Simulation summary

At the r²SCAN+rVV10 level, a surface Zn atom (bonded to 3 O, and to N of the adsorbate; 1.2 Å below the adsorbate-free surface's top heavy atom) beside intact adsorbed pyridine on amorphous InGaZnO4 with 6.9 OH per nm² (coverage 0.86 per nm²) (remark: one small patch, and a learned potential made the glass; the surface is metastable, as it has a lower form; a bond of the surface opens) shows a smallest bond length d(Zn–O) of 1.92 Å, a length of the longest zinc–oxygen bond of 1.95 Å and a zinc–nitrogen bond distance to the adsorbate of 2.08 Å.